Simulation summary

formula & system & functional & remark & theoretical centroid of the minority-spin Sb p-derived in-gap level, measured from the valence band maximum [eV] & theoretical E_min − E_VBM of the minority-spin Sb p in-gap band [eV] & theoretical upper band edge of the in-gap Sb p level (minority spin) above the VB edge [eV] & fractional occupation of the minority-spin Sb p level within the gap [%] & Sb-projected weight of the minority-spin Sb p level within the bandgap [%] \\
\hline
Se-site-doped ZnSe (F-43m) with 6.9×10²⁰ Sb atoms per cm³ (3.12% of that sublattice) & periodic doping, neutral charge state, lattice vectors held at pristine r2SCAN values, -43m symmetry at the dopant, SOC off & r2SCAN & not checked against measurements; another form is close in energy, and other methods may prefer it; its carriers are neither clearly free nor bound; the valence band edge is ill-defined & 0.29 & 0.09 & 0.45 & 69 & 37 \\